Computed values

Calculations on the rhodium manganese sulfide RhMnS4 (P21/c, no. 14) with vdW-DF-C09 (remark: doubtful) yield a density of states within about 0.4 eV of the Fermi energy of 0.170 states/eV per atom. With DFT-PBEsol, we obtain for Hg substituting for Al (site 1 of 2) in Sc3GaAl2N6 (P1) (1 in 4) an energy of substitution of 6.10 eV. With DFT-r2SCAN, we obtain for a MoReS2Te2(1 1 0) slab (Imm2, no. 44) (5.0 Å thick film) (remark: doubtful: it includes the strain energy of another functional's geometry) a surface energy of 0.50 J/m^2. Calculations on intermetallic TiRhCoAl (P4mm, no. 99) with DFT-PBEsol yield a bulk modulus K of 202 GPa.